Computed values

Crystal	Symmetry	Functional	Remark	Result
cubic Laves phase SrPt2	-	r2SCAN	-	fraction of incident solar radiation absorbed by a flat surface 40 %; LSPR quality factor −ε′/ε″ (λ = 633 nm) 0.49; reflectance at 633 nm 64 %; light transmittance τ_v of a layer of thickness 10 nm under daylight illumination 27 %; reflectance contrast between polarisations at 633 nm 0 points; median-to-maximum ratio of the plasma frequencies along the three principal axes 1
RbCo2P2	I4/mmm	r2SCAN	-	net magnetization 0.00 μB/atom
orthorhombic BaPdGa3	Cmcm, No. 63	r2SCAN	-	volumetric mass density 6.93 g/cc; energy above the lowest-energy combination of other phases 6 meV atom⁻¹; cohesive energy E_c 3.55 eV atom⁻¹; DOS at E_F 0.34 per eV per atom
KGe3NbO9	P-6c2	r2SCAN	without LO-TO splitting	highest-frequency Γ mode without LO–TO splitting 972 cm⁻¹